Compound  System  Functional  Remark  Average ICOHP of the O-Si bonds for added O coordinated to 3 Si [eV]  Average covalent bond order ICOBI between O and Si for newly added O bonded to 3 Si
4H-SiC(000-1), with one H on each top C atom, after adsorbing 1.0 O per nm²  0.98 nm² cell  r2SCAN+rVV10  a rebuilt layer, which a real surface needn't reach; from a provisional projection; on the hexagonally stacked one of this polytype's two terraces  -5.78  0.55